free-standing monolayer 1H-MoS2 with one Re_Mo substitutional defect and one adsorbed Pt atom, at its final position after adsorption by r2SCAN+rVV10 (remark: the spin state depends on the k-mesh) => Hirshfeld magnetic moment of Pt 0.01 μ_B, net spin moment 1 μ_B